## surface-bound Al(CH2CHCH2)I on aluminum-terminated Ni2Al3(10-11)
optB88-vdW//rev-vdW-DF2 results
remark: the same calculation in rev-vdW-DF2 missed its lab check; some starts fell apart, so it may be short-lived
formation energy (against Al(s), CH4(g), HI(g) and H2(g)): -0.20 eV

## hydrogen-terminated silicon (100)-(2×1) with one hydrogen atom at each end of every dimer, band of the symmetric N-C stretch of CH3 bonded to N (2 modes per cell) at the reacting site after the step Si-H* + HfCp(NMe2)3 → Si-Hf(C5H5)(NMe2)2* + HNMe2, cell area 1.2 nm²
rev-vdW-DF2 results
remark: the product may have lower forms
mean length of the stretching bonds: 1.457 Å

## amorphous mixed oxide of indium, gallium and zinc in the atomic proportions 1:2:1, Ga atom (bonded to 5 O; 3.01 Å from the defect) at an O vacancy with one H 2.3 Å away (charge -1; as H on metal; the missing O was bonded to 1 In, 2 Ga and 1 Zn; the metals nearest to the vacant site are Ga at 1.6 Å, In at 1.7 Å, Ga at 2.5 Å, Zn at 2.6 Å and In at 3.7 Å)
DFT-r2SCAN results
remark: not checked against measurements; a learned potential made the glass; metals trap two of the electrons, and in HSE06 such forms are almost never as stable as charge +1; without the cell's charged background, about 0.2 eV higher per unit of positive charge; with the core hole its sign may differ
initial-state Ga 1s binding-energy shift (relative to its element's mean in the defect-free film): -0.07 eV
initial-state Ga 1s binding-energy shift (relative to the same atom without the defect): -0.30 eV

## Ta in place of one Ru atom 4.4 Å below the Ru(10-11) surface
rev-vdW-DF2 results
remark: this method missed its lab check on pure metals
substitution energy (Ta taken from solid Ta, Ru returned to solid Ru): -0.75 eV

## amorphous In-Zn oxide (In:Zn = 5:1), O atom (bonded to 3 In; 3.27 Å from the defect) at interstitial H (charge +1; as a hydroxyl; nearest metals Zn at 2.5 Å, In at 2.6 Å, In at 2.6 Å, In at 3.0 Å and Zn at 3.2 Å)
HSE06 on r2SCAN geometries results
remark: such values missed their lab check; a learned potential made the glass
quadrupole coupling C_Q of ¹⁷O: 4.41 MHz

## transition state of the gas-phase abstraction Ta((CH3)3CN)(N(CH3)2)3 + CH3 → Ta((CH3)3CN)(CH3NCH2)(N(CH3)2)2 + CH4, S = 1/2 pathway
ωB97X-D3(BJ) results
C-H distance (breaking bond): 1.27 Å
C-H Mayer bond order (breaking bond): 0.61
C-H distance (forming bond): 1.46 Å
C-H Mayer bond order (forming bond): 0.43

## single adsorbed germanium atom on the uncovered (100) facet of c-TaN in its distorted geometry
RPBE results
remark: not checked against measurements; a soft, vacancy-free slab, unlike the real crystal
adsorption energy from the free atom (negative if bound): -3.174 eV

## the reaction CH3CH2OH* → CH2CH2OH* + H* on Rh(111) precovered with 3.0 PF3 per nm², 1.01 nm² cell
RPBE//rev-vdW-DF2 results
remark: any barrier to entering the layer is left out
energy of the transition state relative to the gas-phase reactant: 1.05 eV

## gaseous YCl3(PMe3), name: trichloro(trimethylphosphine)yttrium
binary-encounter-Bethe (BEB) theory on G0W0 levels//ωB97X-D3(BJ) results
remark: not checked against measurements
total electron-impact ionization cross section at 100 eV: 26.7 Å²
total electron-impact ionization cross section at 200 eV: 20.5 Å²
total electron-impact ionization cross section at 500 eV: 11.7 Å²
total electron-impact ionization cross section at 1000 eV: 7.01 Å²

## alpha-Si3N4 (P31c), Li on Si's site, on the 6c site with 4 N neighbours at a mean 1.74 Å
DD-RSH-CAM results
remark: this charge state isn't settled
distance from the Li atom to its nearest neighbour, N (charge +1): 1.91 Å
displacement of the Li atom from the lattice site (charge +1): 1.23 Å

## bixbyite In2O3 (Ia-3), (N_O + V_In) complex, In site with 6 O ligands, mean bond length 2.19 Å, net spin moment 1 μB when the charge is +3 and 0 μB when it is +2
DFT-r2SCAN results
remark: it has rearranged away from the named sites; one charge is never the lowest (negative U); the same atoms are lower as another defect; one charge would lose its carrier to a band
mass-weighted displacement ΔQ between the charge states (+3/+2): 2.07 amu^½ Å
largest displacement of an atom between the charge states (+3/+2): 0.11 Å

## Ge(100)-(2×1), with one OH and one H on each dimer, and every OH on the same side of the row, etch step (*Ge)2(*GeH)Ge(OH) + HBr(g) → (*Ge)(*GeH)GeBr(OH) + *GeH (HBr breaking the Ge-Ge back bond), at the Ge that starts bonded to O at 1.80, Ge at 2.44, Ge at 2.45 and Ge at 2.52 Å, whose 2.44 Å bond breaks, 1.28 nm² cell
r2SCAN+rVV10 results
remark: not checked against measurements
reaction energy (from the separated reactants to the product): -0.45 eV

## gaseous ScOF, name: fluorooxoscandium
binary-encounter-Bethe (BEB) theory on G0W0 levels//ωB97X-D3(BJ) results
remark: not checked against measurements
total electron-impact ionization cross section at 12 eV: 0.416 Å²
total electron-impact ionization cross section at 15 eV: 1.30 Å²
total electron-impact ionization cross section at 20 eV: 2.78 Å²
total electron-impact ionization cross section at 30 eV: 4.67 Å²
total electron-impact ionization cross section at 50 eV: 6.45 Å²
total electron-impact ionization cross section at 70 eV: 7.10 Å²

## V adatom on bare MgO(100)
transition-state theory on rev-vdW-DF2 with r2SCAN+rVV10's prefactor results
remark: the same calculation in r2SCAN+rVV10 missed its lab check on barriers; assumes that the spin changes freely along the path; functionals disagree on its spin
rate per path of hopping in the easiest direction (25 °C): 28000 s⁻¹
rate per path of hopping in the easiest direction (100 °C): 1e+06 s⁻¹
rate per path of hopping in the easiest direction (250 °C): 6e+07 s⁻¹
rate per path of hopping in the easiest direction (400 °C): 5.8e+08 s⁻¹

## cubic ScAl (Pm-3m), freestanding [100]-oriented nanowire, 1.32 nm in diameter,, 24 atoms/cell, cell formula Al12Sc12, 300 K, I ∥ wire axis
DFT-r2SCAN results
remark: not checked against measurements; magnetic here, unlike the bulk, perhaps spuriously
ballistic conductance: 7.38 G₀
ballistic conductance per cross-sectional area: 0.418 ×10¹⁵ S/m²
ratio to the bulk's ballistic conductance per area: 1.10
ratio to the bulk's conductivity (at the same constant relaxation time): 0.816
share of the ballistic conductance in the majority spin channel: 60 %

## interstitial O near the interface of amorphous HfO2 on amorphous InGa3Zn2O8, 4.1 Å into the amorphous HfO2 from interface 2, bonded to 2 Hf + 1 O at charge 0, bonded to 5 Hf at charge -2
DFT-HSE06 results
remark: one site in one model; its depth differs with its charge
net spin moment (charge state -1): 1 μB
length of the O atom's shortest bond, to Hf (charge state -1): 2.082 Å
intrinsic atomic orbital (IAO) charge of the O atom (charge state -1): -0.62 e
largest Hirshfeld spin of one atom, on O (charge state -1): 0.55 μB